Simulation summary

compound & space group & system & theory & remark & result \\
\hline
C$_{7}$H$_{3}$F$_{2}$Sb & P2$_{1}$/m & - & LDA & doubtful: it includes the strain energy of another functional's geometry & formation energy -0.11 eV/atom \\
C$_{2}$H$_{3}$P$_{5}$O$_{2}$ & P2$_{1}$2$_{1}$2$_{1}$ & - & HISS & - & calculated direct band gap 2.298 eV; directionally averaged hole effective mass (harmonic mean) 2.100 m_e \\
Al$_{2}$CuRu & P4/mmm & - & PET-OMat-S (machine-learned potential) & - & lowest Γ-point phonon frequency excluding acoustic modes (imaginary reported as negative) 141.0 cm^-1 \\
InAuS$_{2}$ & Pna2$_{1}$ & - & PBEsol & - & electron effective mass m* 0.38 m_e \\
Ni$_{4}$PtPd$_{2}$Fe & P2/m & - & r²SCAN & - & density 11.51 g/cc; mean nearest-neighbour distance 2.561 Å; lattice parameter a 5.191 Å; unit cell dimension b 7.500 Å; cell length c 8.078 Å; lattice angle β of the conventional cell 106.0 degrees \\
InGaPSb & Pmmm & - & LDA (VWN) & - & electronic DOS in a window of about ±0.2 eV centered on the Fermi energy 0.491 states/eV per atom; average v$_{F}$ 8.132 10⁵ m/s \\
GaMo$_{4}$Te$_{4}$Se$_{4}$ & F$\bar{4}$3m & biaxially strained by +1.5% in the (001) plane, cell otherwise fixed & PBEsol & - & mean nearest-neighbour distance 2.511 Å; smallest first-neighbour distance of tellurium 2.566 Å; distance from tellurium to the furthest atom in its first coordination sphere 2.566 Å \\
Nb6Ti7 & R-3m & on the lattice of Nb6Mn7 & PBEsol & - & mean nearest-neighbour distance 2.490 Å; first-shell ⟨d⟩ at the Ti site 2.623 Å \\